Compound	Case	Functional	Remark	Result
slab model of the tetragonal ZrO<sub>2</sub> (101) surface (P42/nmc, free-standing, 5 cation layers)	indexed on a 3.6 × 3.6 × 5.2 Å cell, with 1 H2O taken up on each face per 45 Å² cell	r2SCAN+rVV10	not checked against measurements	cation layer 1–2 spacing (surface layer = 1, avg. of both sides) 2.944 angstrom; cation layer 2–3 spacing (surface layer = 1, avg. of both sides) 2.958 angstrom
unsupported (101) nanosheet comprising 12 cationic layers of m-HfO<sub>2</sub> (P21/c)	bare	r2SCAN+rVV10	not checked against measurements	cation layer 1–2 spacing (surface layer = 1, avg. of both sides) 1.224 angstrom; cation layer 2–3 spacing (surface layer = 1, avg. of both sides) 1.961 angstrom; cation layer 3–4 spacing (surface layer = 1, avg. of both sides) 1.613 angstrom; cation layer 4–5 spacing (surface layer = 1, avg. of both sides) 1.703 angstrom; cation layer 5–6 spacing (surface layer = 1, avg. of both sides) 1.668 angstrom; cation layer 6–7 spacing (surface layer = 1, avg. of both sides) 1.683 angstrom
slab model of the tetragonal Hf<sub>0.5</sub>Zr<sub>0.5</sub>O<sub>2</sub> (100) surface (P42/nmc, free-standing, 4 cation layers)	indexed on a 3.6 × 3.6 × 5.2 Å cell, Hf and Zr in alternate planes, bare	r2SCAN+rVV10	not checked against measurements; the film left that phase as it relaxed, and what it became depends on the search	cation layer 1–2 spacing (surface layer = 1, avg. of both sides) 1.113 angstrom; cation layer 2–3 spacing (surface layer = 1, avg. of both sides) 2.613 angstrom